At the HSE06+D3(BJ) level, Nb₂S (space group P4/nmm) (+2% uniaxial strain along [110]) shows a softest optical mode frequency at q = 0 (negative if unstable) of -54.27 cm⁻¹. At the PET-OMat-S (machine-learned potential) level, NbRuSi (space group P6̄m2) (+1% biaxial strain in the (10-10) plane) shows an energy relative to the unstrained structure of 2.740 meV atom⁻¹ and a mean in-plane normal stress in the tension-positive convention of 2.860 GPa.